DFT results

We ran DFT-r2SCAN on ZrTiSbP (space group P6₃mc) (remark: metallic, and in good metals electrons carry most of the heat) and found that its electronic thermal conductivity by Wiedemann Franz at 300 K is 22 W/(m K), its bulk over shear modulus is 1.61, its longitudinal sound speed is 5.97 km/s, its transverse sound speed is 3.48 km/s, its mean sound speed is 3.86 km/s, its Debye temperature is 426 K and its minimum lattice thermal conductivity is 0.99 W/(m K).
We ran DFT-r2SCAN on La₃Y₃MgS₈ (space group R-3m) and found that its mean Bader charge (La) is 1.64 e, its mean Bader charge (Y) is 1.88 e, its mean Bader charge (Mg) is 1.71 e and its mean Bader charge (S) is -1.54 e.
We ran DFT-r2SCAN on BaZnGa₂ (space group R-3m) and found that its mean Bader basin volume (Ba) is 30.0 Å³, its mean Bader basin volume (Zn) is 20.1 Å³ and its mean Bader basin volume (Ga) is 25.3 Å³.
We ran DFT-r2SCAN on AcOsSiH (space group P4/nmm) and found that its nearest neighbours (Os–Si) is 2.39 Å and its nearest neighbours (Ac–H) is 2.58 Å.
When V₂CoPt (space group P4/mmm) is calculated with DFT-r2SCAN, the computed band gap with spin-orbit coupling is 0.00 eV.
We ran DFT-r2SCAN on CaLaNi₆Pt₂B₂ (space group P6/mmm) and found that its absorption of a small sphere in water (400 to 700 nm) is 14 μm²/μm³ and its absorption of a small sphere in water (700 to 1350 nm) is 6.1 μm²/μm³.
When Y₃Cu₄Ag₂ (space group C2/m) is calculated with DFT-r2SCAN, the states at the Fermi level is 0.59 per eV per atom.
We ran DFT-r2SCAN on EuAu2Si2 (space group I4/mmm) and found that its shear modulus is 47.8 GPa, its Young's modulus is 124 GPa, its Poisson ratio is 0.30, its density is 10.4 g/cm³, its hydrostatic bulk modulus is 103 GPa and its universal anisotropy index is 0.54.
When AgIn5Te4Se4 (space group P-42m) is calculated with r²SCAN+rVV10, the computed band gap is 0.3 eV.
When NiHfCl₆ (space group P-31c) is calculated with r²SCAN+U+rVV10, the computed band gap is 3.5 eV.
We ran r²SCAN+rVV10 on C₁₂H₁₁Cl₂MnN₅O (space group Cc) and found that its mean Bader basin volume (Mn) is 12.2 Å³, its mean Bader basin volume (C) is 9.4 Å³, its mean Bader basin volume (O) is 17.3 Å³, its mean Bader basin volume (N) is 14.4 Å³, its mean Bader basin volume (H) is 5.7 Å³ and its mean Bader basin volume (Cl) is 33.7 Å³.
We ran r²SCAN+rVV10 on Ra₂NH (space group P-3m1) and found that its gap slope with pressure is 18.0 meV/GPa, its computed gap slope with log volume is -0.56 eV, its computed least direct gap slope with log volume is -0.04 eV and its hydrostatic bulk modulus is 31.1 GPa.
When Sc₈CP₃Te₃ (space group R-3m) is calculated with DFT-r2SCAN, the resistivity times mean free path along worst axis is 53.3 ×10⁻¹⁶ Ω m².
When AcRh₂Al₅ (space group Immm) is calculated with DFT-r2SCAN, the unscreened plasma energy of free electrons is 4.81 eV, the least unscreened plasma energy over polarisations is 3.58 eV, the lowest plasmon is 14.52 eV, the plasmonic quality −ε1/ε2 at 633 nm is 0.31, the sunlight absorbed by an opaque piece is 39 % and the daylight through a 10 nm film is 32 %.
When neptunium-237 Mössbauer spectra of Na₂NpN₃ (space group C2/m) is calculated with DFT-r2SCAN, the isomer shift against NpAl2 (Np) is -61 mm/s, the quadrupole coupling (Np) is 98.29 mm/s, the field gradient Vzz (Np) is 50.2 ×10²¹ V/m² and the field gradient's asymmetry (Np) is 0.61.
When Ag2Ni2PtO6 (space group C2/m) is calculated with r²SCAN+U, the energy of formation is -0.7 eV per atom.
We ran DFT-r2SCAN on La₁₀In₃Sn₃ (space group P-62m) and found that its resistivity times mean free path along worst axis is 84.8 ×10⁻¹⁶ Ω m² and its spin polarisation of current is 1 %.
When RaSrEuBiO₆ (space group P-1) is calculated with DFT-r2SCAN, the net moment is 0.6 μB per atom.
When Ti₄C₂SeS (space group P-6m2) is calculated with DFT-r2SCAN, the field gradient Vzz (C) is 0.33 ×10²¹ V/m², the field gradient's asymmetry (C) is 0.00, the field gradient Vzz (Se) is 5.82 ×10²¹ V/m², the field gradient's asymmetry (Se) is 0.00, the field gradient Vzz (S) is 1.93 ×10²¹ V/m² and the field gradient's asymmetry (S) is 0.00.
When K₂Sb₂Te₃Se (space group P1) is calculated with r²SCAN+rVV10, the nearest neighbours (Sb–Se) is 2.57 Å, the nearest neighbours (Sb–Te) is 2.81 Å, the nearest neighbours (K–Se) is 3.35 Å and the nearest neighbours (K–Te) is 3.36 Å.
When Y₆Bi₂AsTe₃ (space group C2/m) is calculated with r²SCAN+rVV10, the states at the Fermi level per eV per atom of its element (Y 4d) is 0.59, the states at the Fermi level per eV per atom of its element (Bi 6s) is 0.005, the states at the Fermi level per eV per atom of its element (Bi 6p) is 0.083, the states at the Fermi level per eV per atom of its element (As 4s) is 0.003, the states at the Fermi level per eV per atom of its element (As 4p) is 0.033 and the states at the Fermi level per eV per atom of its element (Te 5s) is 0.003.
When SrPdPt₂Ga₂ (space group P-3m1) is calculated with DFT-r2SCAN, the plasma frequency is 5.72 eV, the rms Fermi velocity is 7.76 ×10⁵ m/s, the resistivity times mean free path is 12.4 ×10⁻¹⁶ Ω m², the lowest plasma frequency is 3.98 eV, the highest plasma frequency is 6.42 eV and the resistivity times mean free path along best axis is 10.2 ×10⁻¹⁶ Ω m².
We ran DFT-r2SCAN on Ti₃CuC (space group Cmcm) and found that its interband ε2 (3 eV) is 13 and its interband ε2 (5 eV) is 9.1.
We ran DFT-r2SCAN on ScZnAl₂ (space group P4/mmm) and found that its permittivity at 633 nm (ε1) is 7.7 and its permittivity at 633 nm (ε2) is 28.